Computed values

formula  symmetry  system  theory  remark  result  measured
Y2Si3O9  P6_3/mcm  -  DFT-PBE  -  direction-averaged hole mass m_h (harmonic mean) 3.443 mₑ  -
KN3 (potassium azide)  P4/mmm  on the lattice of RbN3  DFT-r2SCAN  doubtful  direction-averaged hole mass m_h (harmonic mean) 2.292 mₑ  -
thortveitite-type scandium pyrosilicate  -  -  DFT-PBE  -  direction-averaged hole mass m_h (harmonic mean) 3.296 mₑ  -
Mg4Al6O12S  I-43m  -  DFT-r2SCAN  doubtful  direction-averaged hole mass m_h (harmonic mean) 3.528 mₑ  -
CuPt-type In0.5Al0.5P  -  -  revPBE  -  direction-averaged hole mass m_h (harmonic mean) 0.271 mₑ  -
GeS (germanium(II) sulfide)  -  sheet, -1.2% biaxial strain in its plane  WC  -  direction-averaged hole mass m_h (harmonic mean) 0.158 mₑ  -
P2Se5 (diphosphorus pentaselenide)  Fdd2  -  DFT-r2SCAN  -  direction-averaged hole mass m_h (harmonic mean) 0.951 mₑ  -
corundum-type gallia  -  -  DFT-PBE  -  direction-averaged hole mass m_h (harmonic mean) 1.422 mₑ  -
ordered Ge0.5Si0.5O2  P2_1  -2.4% biaxial strain in the (100) plane  PBE+D3  -  direction-averaged hole mass m_h (harmonic mean) 2.404 mₑ; energy relative to the unstrained structure 3.026 meV per atom; mean biaxial stress (tension positive) -1.503 GPa  -
ordered Al1.5Ga0.5O3  R3  +2% biaxial strain in the (0001) plane, other dimensions held  DFT-PBEsol  -  direction-averaged hole mass m_h (harmonic mean) 2.071 mₑ; energy relative to the unstrained structure 12.28 meV per atom; mean biaxial stress (tension positive) 11.15 GPa  -
AlGaB2N4  Amm2  -2% uniaxial strain along [001]  DFT-r2SCAN  -  direction-averaged hole mass m_h (harmonic mean) 0.617 mₑ; energy relative to the unstrained structure 4.462 meV per atom; uniaxial stress (+ tensile, − compressive) -8.340 GPa  -
ScCuO2  P3m1  -  DFT-PBEsol  doubtful  direction-averaged hole mass m_h (harmonic mean) 6.146 mₑ  -
ordered Sc0.5In0.5N  C2/m  -  RPBE  doubtful  direction-averaged hole mass m_h (harmonic mean) 0.609 mₑ  -
Al4TeSe2S  P3m1  on the lattice of Ga4TeSe2S  PBE+D3  -  direction-averaged hole mass m_h (harmonic mean) 0.353 mₑ  -
MgCdSn2O6  R3  -1% biaxial strain in the (0001) plane  DFT-PBE  -  direction-averaged hole mass m_h (harmonic mean) 2.265 mₑ; energy relative to the unstrained structure 2.740 meV per atom; mean biaxial stress (tension positive) -3.228 GPa  -
Al2InGaO6  R3  -  WC  doubtful  direction-averaged hole mass m_h (harmonic mean) 1.605 mₑ  -
TlI (thallous iodide)  -  sheet, +2% biaxial strain in its plane  DFT-PBEsol  -  direction-averaged hole mass m_h (harmonic mean) 0.320 mₑ; energy relative to the unstrained structure 4.595 meV per atom; average in-plane stress (tensile positive) 0.592 N/m  -
ordered Sn0.25Ge0.75Se  Pm  -  rev-vdW-DF2  -  direction-averaged hole mass m_h (harmonic mean) 0.416 mₑ  -
BiSeI (bismuth selenide iodide)  Pnma  -  DFT-PBE  doubtful  direction-averaged hole mass m_h (harmonic mean) 0.620 mₑ  -
ordered Cd0.2Zn0.8O  Imm2  -  DFT-PBE  -  direction-averaged hole mass m_h (harmonic mean) 0.297 mₑ  -
Li4TiO4 (lithium orthotitanate)  Cmcm  -0.5% uniaxial strain along [001]  DFT (LDA)  doubtful  direction-averaged hole mass m_h (harmonic mean) 2.323 mₑ  -
In6TeS5  -  sheet, +0.75% uniaxial strain along a shortest lattice vector  DFT-PBEsol  doubtful  direction-averaged hole mass m_h (harmonic mean) 2.751 mₑ  -
BiSbSeTe2  -  sheet  DFT (LDA)  -  direction-averaged hole mass m_h (harmonic mean) 0.251 mₑ; average in-plane Young's modulus Y_2D 66.92 N/m  -
CdGe2I6  P-3m1  -  rev-vdW-DF2  -  direction-averaged hole mass m_h (harmonic mean) 1.155 mₑ  -
Ge3Si3N8  R-3m  +1.5% biaxial strain in the (0001) plane, other dimensions held  RPBE  -  direction-averaged hole mass m_h (harmonic mean) 0.834 mₑ  -
Ca2MgZn3O6  R3  -1% biaxial strain in the (0001) plane  DFT-PBEsol  -  direction-averaged hole mass m_h (harmonic mean) 2.233 mₑ  -
Ag2PbO2 (silver plumbite)  C2/c  -  vdW-DF2  doubtful  direction-averaged hole mass m_h (harmonic mean) 1.179 mₑ  -
GeSi2O6  C222  +1% uniaxial strain along [001], other dimensions held  DFT-PBE  doubtful  direction-averaged hole mass m_h (harmonic mean) 2.995 mₑ  -
Ge2CO6  C222  at 5 GPa  DFT-PBE  doubtful  direction-averaged hole mass m_h (harmonic mean) 2.769 mₑ  -
SnHgS2  R3m  on the lattice of PbHgS2  DFT-PBE  -  direction-averaged hole mass m_h (harmonic mean) 0.827 mₑ  -
rock-salt cuprous bromide  -  -  r²SCAN+D3(BJ)  -  direction-averaged hole mass m_h (harmonic mean) 0.667 mₑ  CuBr (F-43m): hole mass = 1.4 m_e (weighted average)
Sc4InAl2N7  R3m  -  DFT-PBE  -  direction-averaged hole mass m_h (harmonic mean) 0.630 mₑ  -